| compound | symmetry | case | functional | remark | result |
|---|---|---|---|---|---|
| zinc-blende BP | - | oxygen replacing phosphorus, substituted fraction x = 1/27 | GGA-PBEsol | - | total spin magnetic moment of the cell 0.924 Bohr magnetons; maximum local spin moment 0.237 Bohr magnetons |
| delafossite CuO<sub>2</sub>Rh | R-3m | palladium replacing rhodium, substituted fraction x = 1/7 | GGA-PBEsol | doubtful: the moment doesn't fit the electron count, so bands are partly filled on this k-mesh | total spin magnetic moment of the cell 0.554 Bohr magnetons; maximum local spin moment 0.285 Bohr magnetons |
| Ta2AsP | Imm2 | - | LDA | - | electronic density of states near the Fermi level (within about 0.2 eV) 0.137 states/eV per atom |
| chalcopyrite CuGaSe<sub>2</sub> | - | mercury replacing copper, substituted fraction x = 1/8 | GGA-PBEsol | - | a-axis length 5.640 Å; unit-cell edge length c 11.20 Å; mean distance between the dopant and its 4 nearest neighbours 2.645 Å; volumetric strain based on volume per atom 3.419 % |
| orthorhombic ordered CaSn<sub>0.5</sub>Ge<sub>0.5</sub> | Amm2 | - | r²SCAN+D3(BJ) | doubtful: it includes the strain energy of another functional's geometry | E<sub>f</sub> -0.74 eV per atom |
| calcite-type BGaO<sub>3</sub> | R-3c | silicon replacing boron, substituted fraction x = 1/8 | SevenNet-l3i5 (machine-learned potential) | - | energy of substitution 1.44 eV |
| S<sub>2</sub>Si | - | freestanding sheet | PBE+D4 | - | conduction band minimum below the vacuum level 3.85 eV |
| Te2S | C2 | - | PBE+D3(BJ) | - | volumetric mass density 5.766 g cm⁻³; mean nearest-neighbour distance 2.560 Å; a-axis length 7.106 Å; b-axis lattice constant 4.247 Å; unit-cell edge length c 5.484 Å; β (conventional cell) 91.03 degrees |
| pyrite-type PtSb<sub>2</sub> | Pa-3 | (1 1 1) surface plane, 3.7 Å thick layer | GGA-PBEsol | doubtful: the cells may differ in a second way, such as a distortion that only some of them made, so their differences needn't come from the stated change | electronic density of states near the Fermi level (within about 0.4 eV) 0.352 states/eV per atom |
| tetragonal ordered AlP<sub>0.25</sub>As<sub>0.75</sub> | I-42m | - | r²SCAN | doubtful: it includes the strain energy of another functional's geometry | E<sub>f</sub> -0.66 eV per atom |
| SnPtSSe3 | Pm | sheet, 1 layer | HSE | doubtful | IP 5.94 eV |
| beta-AlGaO<sub>3</sub> | - | (1 0 0) surface plane, 5.9 Å thick layer | HSE06@PBE | - | IP 8.18 eV |
| Sb4SeTe5 | C2/m | - | rev-vdW-DF2 | - | E<sub>f</sub> -0.16 eV per atom |
| YPt2Si2 | P4/nmm | neutral Si-on-Pt antisite (4-fold site), 30-atom cell | GGA-PBEsol | - | mean radial displacement of the defect's first coordination shell (positive outward) 0.055 Å; maximum change in position of a host atom 0.058 Å |
| cubic Ru | Fm-3m | (1 1 1) surface plane, 10.9 Å thick layer | GGA-PBEsol | - | mean nearest-neighbour distance 2.597 Å; slab thickness d between the centres of the outermost atoms 8.539 Å; minimum nearest-neighbour distance 2.581 Å |
| orthorhombic MoSi<sub>6</sub>W<sub>2</sub> | Immm | (0 1 0) surface plane, 7.9 Å thick layer | GGA-PBE | - | electronic density of states near the Fermi level (within about 0.2 eV) 0.538 states/eV per atom |
| tetragonal ordered Hf<sub>0.5</sub>Ti<sub>0.5</sub>N | P4/mmm | neutral titanium-site vacancy, 32-atom supercell at +2% (001) epitaxial strain | GGA-PBEsol | - | mean radial displacement of the defect's first coordination shell (positive outward) 0.117 Å; maximum change in position of a host atom 0.144 Å |
| natisite-type GeLi<sub>2</sub>O<sub>5</sub>Ti | - | - | GGA-PBEsol | - | E<sub>f</sub> -2.42 eV per atom |
| hexagonal S<sub>4</sub>VW | P-6m2 | neutral interstitial vanadium, cell size N<sub>atoms</sub> = 24 | r²SCAN+D3(BJ) | doubtful: the cells may differ in a second way, such as a distortion that only some of them made, so their differences needn't come from the stated change | maximum change in position of a host atom 0.984 Å |
| orthorhombic CoSiTi | Pnma | - | GGA-PBEsol | doubtful: it includes the strain energy of another functional's geometry | E<sub>f</sub> -0.88 eV per atom |
| monoclinic O<sub>5</sub>PTa | C2/c | arsenic replacing phosphorus, substituted fraction x = 1/4 | GGA-PBE | doubtful: it includes the strain energy of another functional's geometry | energy of substitution 4.44 eV |
| tetragonal Bi<sub>2</sub>S<sub>4</sub>Zn | I-42d | - | PBE+D3(BJ) | - | hole effective mass m<sub>h</sub>* harmonically averaged over directions 2.283 m0 |
| TiWSi4 | F222 | neutral Si vacancy (next to 5 Si, 3 Ti and 2 W), 36-atom cell, from the pure elements | GGA-PBEsol | doubtful: it includes the strain energy of another functional's geometry | E<sub>form</sub> 1.80 eV |
| monoclinic Lu<sub>2</sub>NbO<sub>8</sub>Ta | P2 | - | TPSS | doubtful: it includes the strain energy of another functional's geometry | E<sub>f</sub> -3.18 eV per atom |